DFT results

| Formula | Space group | Case | Method | Remark | Result |
|---|---|---|---|---|---|
| Bi2O2Se | I4/mmm | - | PBE | - | bulk modulus K 75 GPa |
| AlN3ScY | Imm2 | - | PBEsol | - | calculated density 4.912 g/cm^3; average nearest-neighbor distance 2.152 Å; a 3.141 Å; length of lattice vector b 4.626 Å; length of lattice vector c 9.439 Å; ⟨d_NN⟩ (Al site, 6-fold coordination) 2.188 Å |
| GeSe | - | sheet, +2% biaxial strain in its plane | LDA | without LO-TO splitting | highest Γ-point phonon frequency 244 cm^-1 |
| Ge3O8Ti | C2/m | - | PBE | - | formation enthalpy -1.95 eV/atom |
| GeO3Zr | Amm2 | - | PBE | - | formation enthalpy -2.35 eV/atom |
| ordered Hf0.5Ti0.5N | P-6m2 | -3% biaxial strain in the (10-10) plane | CHGNet 0.3.0 (machine-learned potential) | - | strain energy 26.81 meV per atom; average in-plane normal stress (+ tensile, − compressive) -13.38 GPa |
| Sr2Pd2NiBi4 | I4/mmm | - | PBE | - | V/N 26.6 A^3/atom |
| AlIn2N5Sc2 | C2/m | +1.5% uniaxial strain along [010], other dimensions held | r2SCAN | - | average nearest-neighbor distance 2.185 Å; minimum first-shell coordination distance d_min of In 2.226 Å; maximum first-shell bond length around indium 2.409 Å |
| LiNbO3 | P21/c | +1.5% uniaxial strain along [010] | PBEsol | - | maximum first-shell bond length around lithium 2.245 Å; average transverse strain -0.595 % |
| Be4TiV | F-43m | - | PBEsol | - | V/N 10.3 A^3/atom |
| NaLiTa2O6 | R3 | - | PBEsol | - | computed band-gap energy 4.52 eV |
| MoO6Re | - | two-dimensional crystal, on the lattice of WMoO6 | PBE | doubtful | work function Φ 6.07 eV |
| As4CoTi6 | C2/m | - | PBE | - | formation enthalpy -0.85 eV/atom |
| N3RuTaZr | P-6 | - | r2SCAN | - | computed band-gap energy 0.00 eV |
| Cr2HfN4Ti | P2/m | - | optB88-vdW | - | electronic DOS in a window of about ±0.2 eV centered on the Fermi energy 0.254 states/eV per atom; spin polarisation near the Fermi level -70.31 %; highest spin moment of any atom 2.337 μB |
| low quartz (O2Si) | - | - | PET-OMat-S+D3(BJ) (machine-learned potential) | - | min. optical phonon freq. at Γ (imag. as negative) 125.0 cm^-1 |